Calculated properties

DFT-HSE06 predicts that the (1 0 0) surface plane of CaFeNiSi2 [I-4m2] (7.7 Å film) has a calculated band gap of 0.00 eV.
HISS gives the (11-20) surface of ilmenite NiTiO3 [R-3] (10.0 Å film) (remark: not the ground state) a calculated band gap of 4.45 eV.
sX-LDA gives Rb2PdSSe [Cm] a calculated band gap of 1.61 eV.
DFT-HSE06 gives Cu2InAlS4 [Fmm2] a calculated band gap of 1.84 eV.
DFT-r2SCAN predicts that Ag3VS3Se [R3m] has a calculated band gap of 0.83 eV.
PBEsol+DMFT gives LiPtPd2 [Cmmm] a calculated band gap of 0.00 eV.
DFT-HSE06 predicts that KSrSb [P63/mmc] has a calculated band gap of 1.06 eV.
DFT-PBEsol gives the (0 1 0) surface plane of Ga3Al2P4Sb [Imm2] (5.9 Å film) a calculated band gap of 0.00 eV.